r2SCAN+rVV10 run on (-111) face of monoclinic-phase HfO2 hydroxylated to 2.3 terminal and 2.3 bridging OH nm⁻² with 2.3 coadsorbed H2O nm⁻², surface O atom (bonded to 2 H and Hf; donating an H bond to O; 0.3 Å below the adsorbate-free surface's top heavy atom) beside reacted HBr (split into Br (on Hf) and H (on O)), adsorption density 0.76 nm⁻² (remark: other products may be lower) finished: min. O-H bond distance = 0.97 Å, largest bonded O–H distance = 1.00 Å, interatomic distance between bonded O and Hf atoms = 2.29 Å, H-bond distance between its own H and the accepting O atom = 1.70 Å